Simulation summary

| Formula | Symmetry | Case | Method | Remark | Result |
|---|---|---|---|---|---|
| cubic GdRu2 | Fd-3m, #227 | on the lattice of GdFe2 | GGA-PBEsol | without LO-TO splitting | maximum zone-center phonon frequency (no LO-TO splitting) 364 cm-1 |
| monoclinic KRbAg2ZrTe4 | P2, #3 | - | SG4 | - | computed lowest direct band-gap energy E_dir 1.298 eV |
| monoclinic HgCPN | P21/m, #11 | - | LDA | - | harmonic average of the effective mass of holes over crystal directions 0.811 mₑ |
| tetragonal Mg2Y3Hf | P4/mmm, #123 | - | r²SCAN | without LO-TO splitting | maximum zone-center phonon frequency (no LO-TO splitting) 227 cm-1 |
| tetragonal CdSe | P42/mnm, #136 | +3.6% shear strain between [110] and [001] | bond-order (force field) | - | lowest zone-center optical phonon frequency (negative if imaginary) 23.05 cm-1 |
| tetragonal CsAgH2I4 | I422, #97 | - | r²SCAN | - | volume per atom 34.4 Å³ per atom |
| tetragonal Pt2AuCu | P4/mmm, #123 | - | PET-OMat-S (machine-learned potential) | - | formation energy from the elements -0.03 eV/atom |
| PtS | P42/mmc | - | GFN1-xTB (tight binding) | doubtful: it relaxed to a cell whose proportions differ from the given one's by over 8%; without LO-TO splitting | maximum zone-center phonon frequency (no LO-TO splitting) 370 cm-1 |